DFT results

- Ca0.75Cr0.25O (space group No. 225), configurationally random alloy: DFT-r2SCAN formation energy from the elements -2.80 eV atom⁻¹
- Y2RuIrGa (space group Imm2), (110) surface, ending in Ga over Y and, on the other side, ending in Y over RuIr: DFT-r2SCAN averaged surface energy E_surf 1.50 J/m2, average tensile surface stress (τ11 + τ22)/2 2.4 N/m